DFT results

GGA-PBEsol run on fluorite-type LaH2 [Fm-3m] finished: electron-phonon coupling constant λ = 0.194, electrons' mean free path at 300 K = 10.78 nm
r²SCAN run on BaCaCuAg [Amm2], on the lattice of BaCaAuAg finished: electron-phonon coupling constant λ = 0.361, electrons' mean free path at 300 K = 7.157 nm